formula & system & method & average Born dynamical charge of O transverse to the c axis [e] & average Born effective charge of O along the c axis [e] \\
\hline
wurtzite-type Zn$_{0.67}$Mg$_{0.33}$O with strontium substituted on 4.17% of the cation sites & fully relaxed, single Zn$_{30}$Mg$_{16}$Sr$_{2}$O$_{48}$ SQS & r2SCAN+rVV10 & -1.98 & -2.04 \\
wurtzite Zn$_{0.67}$Mg$_{0.33}$O with zirconium substituted on 4.17% of cation sites and a compensating cation-vacancy concentration of 4.17% of cation sites & fully relaxed, single Zn$_{28}$Mg$_{16}$Zr$_{2}$O$_{48}$ SQS & r2SCAN+rVV10 & -1.97 & -2.07 \\